crystal	case	functional	remark	net Sc growth per cycle (100 °C) [atoms/nm²]	net Sc growth per cycle (200 °C) [atoms/nm²]
thermal ALD of ScSi on Sc/Si-terminated ScSi(010) (axes c < a < b) from ScCp3, then SiCl4, then H2	doses: 10 Pa for 2 s then 100 Pa for 10 s then 100 Pa for 10 s, with 5 s purges	a mean-field microkinetic model on optB88-vdW//rev-vdW-DF2 (worse than guessing on published processes)	this model missed its lab check; the model has no silicide that is richer in Si; the precursor already loosens a ligand as it lands; the model has no sink for the precursor's carbon, so any that stays limits growth; some by-products' volatility is assumed; saturation is unsure, as dense layers rebuild the surface; no growth of ScSi, with solid ScCl3 favoured; that may be false, as this functional puts deposition too far uphill	0.00	0.00